Computed values

Sn$_{4}$HfS$_{4}$Se$_{6}$ (space group P3m1) was studied in r²SCAN+D3(BJ), where its E$_{form}$ equals -0.7 eV/atom.
MgHg$_{3}$Se$_{4}$ (space group Pc) (uniaxial strain ∥ [001]: +2%) was studied in PET-OMAD-S (machine-learned potential), where its volume equals 28 A^3/atom.
VPtS2Se2 (space group Pm) was studied in HSE06+D3(BJ) (remark: doubtful: it includes the strain energy of another functional's geometry), where its E$_{form}$ equals -0.7 eV/atom.
Sn4C2TeSe (space group P-6m2) (at 3 GPa) was studied in r²SCAN, where its relative change in volume ΔV/V$_{0}$ equals -3.293 %.
Ag4AlGaB2S8 (space group C2) was studied in HSE, where its calculated band gap E$_{g}$ equals 3.0 eV.
Within LAK, VFeRhPt (space group Pmmm) (at 12 gigapascals) (remark: doubtful) is found to have a magnetic moment of 0.4 Bohr magnetons per atom.
Within GGA-PBEsol, V$_{2}$MnAl (space group P4$_{2}$/mmc) (in the V$_{2}$MoAl lattice) is found to have a calculated band gap E$_{g}$ of 0.0 eV.
Within rev-vdW-DF2, t-selenium (+4.5% [11$\bar{2}$0]/[0001] shear strain) (remark: doubtful: it relaxed to a cell whose proportions differ from the given one's by over 8%) is found to have an energy at which optical absorption first reaches 10 per micrometre of 1.070 eV, a R at 589 nm of 56.63 %, a refractive index n (λ = 589 nm) of 5.881, an optical constant k at λ = 589 nm of 2.627, a refractive index n (λ = 193 nm) of 1.366 and an optical constant k at λ = 193 nm of 1.268. In experiments on unstrained Se (trigonal, P3121), the refractive index is 2.79 (single crystal, at 1060 nm, least principal value).
Within HSEsol, γ-SeO2 (space group Pmc21) (-3% biaxial strain in the (001) plane, other dimensions held) is found to have a calculated E$_{g}$^dir of 5.345 eV.
Within GGA-PBEsol, ZnHg4Se2Te3 (space group I-4m2) (-1% biaxial strain in the (001) plane) is found to have an E$_{strain}$ of 0.890 meV atom⁻¹ and a ⟨σ$_{∥}$⟩ (tension positive) of -0.450 GPa.
Ni$_{3}$In$_{2}$Se$_{2}$ (space group R$\bar{3}$m) was studied in r²SCAN+rVV10, where its DOS near E$_{F}$ (about ±0.2 eV) equals 0.509 states/eV per atom.
Within N12, K$_{2}$CaMnV$_{2}$O$_{8}$ (space group P$\bar{3}$m1) is found to have a largest on-site spin moment of 4.366 Bohr magnetons.
ZnAc$_{2}$O$_{4}$ (space group I4/mmm) (biaxially strained by -1% in the (001) plane) was studied in HSE, where its lattice strain perpendicular to the (001) planes equals 0.838 %.
Pt3Rh2Al (space group Cmmm) was studied in GGA-PBEsol, where its E$_{form}$ equals -0.4 eV/atom.
C7H13ClN2O5 (space group P21/c) (+2.4% shear strain between [001] and [010]) was studied in rVV10, where its mean nearest-neighbour (NN) spacing equals 1.196 Å, its min. C–1NN distance equals 1.090 Å and its longest C bond length in the first coordination shell equals 1.161 Å.
Within LAK, Mn$_{2}$IrCo$_{2}$PdGa$_{2}$ (space group P$\bar{4}$m2) (remark: doubtful: it includes the strain energy of another functional's geometry) is found to have an E$_{form}$ of -0.4 eV/atom.